DFT results

With r²SCAN+rVV10, we obtain for Rb2Pb2BiSb in P3m1 an electrons per atom (filled shells, Rb 4p) of 6.0, a band centre from the valence band top (filled shells, Rb 4p) of -12.42 eV, an electrons per atom (filled shells, Pb 6s) of 1.8, a band centre from the valence band top (filled shells, Pb 6s) of -8.34 eV, an electrons per atom (filled shells, Pb 6p) of 2.5 and a band centre from the valence band top (filled shells, Pb 6p) of -2.17 eV.
With DFT (r2SCAN), we obtain for monoclinic Mg8Ir2Ag in C2/m, #12 a shear modulus of 26.5 GPa, a Young's modulus of 69.7 GPa, a Poisson ratio of 0.32, a density of 5.68 g/cm³, a hydrostatic bulk modulus of 59.9 GPa and a universal anisotropy index of 3.9.
With DFT (r2SCAN), we obtain for tetragonal Ba2RhPt3Sb4 in P-4m2, #115 an interband ε2 (0.5 eV) of 34, an interband ε2 (0.75 eV) of 27, an interband ε2 (1 eV) of 27, an interband ε2 (1.25 eV) of 25, an interband ε2 (1.5 eV) of 18 and an interband ε2 (2 eV) of 11.
With r²SCAN+rVV10 shifted to the HSE06 gap, we obtain for monoclinic C7H6S4 in P2_1/c, #14 a refractive index at 589 nm (at 32° from a) of 1.73, a refractive index at 589 nm (at 34° from c) of 2.23 and a refractive index at 589 nm (along b) of 2.73.
Calculations on AgNO3 in R3m with DFT (r2SCAN) yield an elastic constant (C11) of 85.8 GPa, an elastic constant (C12) of 63.7 GPa, an elastic constant (C13) of 21.6 GPa, an elastic constant (C33) of 45.8 GPa, an elastic constant (C44) of 2.7 GPa and an elastic constant (C14) of -4.1 GPa.
Calculations on tetragonal SrRhPdP2 in I-4m2, #119 with DFT (r2SCAN) yield a states at the Fermi level per eV per atom of its element (Sr 4d) of 0.34, a states at the Fermi level per eV per atom of its element (Rh 4d) of 1.25, a states at the Fermi level per eV per atom of its element (Pd 4d) of 0.52 and a states at the Fermi level per eV per atom of its element (P 3p) of 0.36.
Calculations on cubic Cr3GaC in Pm-3m, #221 with DFT (r2SCAN) yield a permittivity at 633 nm (ε1) of 9.3 and a permittivity at 633 nm (ε2) of 21.
Calculations on rhombohedral LiSr3TcO6 in R-3c, #167 with DFT (r2SCAN) yield an electrons per atom (filled shells, Tc 4d) of 4.6, a band centre from the valence band top (filled shells, Tc 4d) of -4.44 eV, an electrons per atom (filled shells, O 2p) of 5.1 and a band centre from the valence band top (filled shells, O 2p) of -3.25 eV.
Calculations on SrIrAuGa2 in P4/nmm with DFT (r2SCAN) yield a volume of 20.2 Å³ per atom.
With DFT (r2SCAN), we obtain for monoclinic Na2Zn(SO4)2·4H2O in P2_1/c, #14 an electron density of states mass of 0.52 m_e, an effective density of conduction states at 300 K of 9.5e+18 per cm³, a distance to the next conduction band of 1.22 eV, a hole mass of 16 m_e, a hole density of states mass of 15 m_e and an effective density of valence states at 300 K of 1.5e+21 per cm³.
With DFT (r2SCAN), we obtain for monoclinic CsTh2(PO4)3 in C2/c, #15 an electron effective mass of 30.00 electron masses.
With r²SCAN+rVV10, we obtain for triclinic C11H16N3O8P in P-1, #2 an electron mass (at 8° from the normal to the bc plane) of 11 m_e.
With DFT (r2SCAN), we obtain for trigonal Ba3SrIr2O9 in P-3m1, #164 a volume of 14.7 Å³ per atom.
With r²SCAN+rVV10, we obtain for rhombohedral MgHPO3·6H2O in R3, #146 an electron effective mass of 0.77 electron masses.
Calculations on orthorhombic NiCuGa2 in Pnma, #62 with DFT (r2SCAN) yield an electrons per atom (filled shells, Ni 3d) of 8.9, a band centre from the Fermi level (filled shells, Ni 3d) of -2.07 eV, an electrons per atom (filled shells, Cu 3d) of 9.7, a band centre from the Fermi level (filled shells, Cu 3d) of -3.49 eV, an electrons per atom (filled shells, Ga 4s) of 1.2 and a band centre from the Fermi level (filled shells, Ga 4s) of -6.78 eV.
Calculations on monoclinic Sr6As3N in P2_1/c, #14 with r²SCAN+rVV10 shifted to the HSE06 gap yield a refractive index at 589 nm (at 27° from c) of 3.15, a refractive index at 589 nm (at 62° from a) of 3.43 and a refractive index at 589 nm (along b) of 3.57.